Simulation summary

Formula & Space group & Functional & Density of states within about 0.4 eV of the Fermi level [states/eV per atom] \\
\hline
Si$_{2}$GeC & P$\bar{4}$m2 & PW91+SOC & 0.185 \\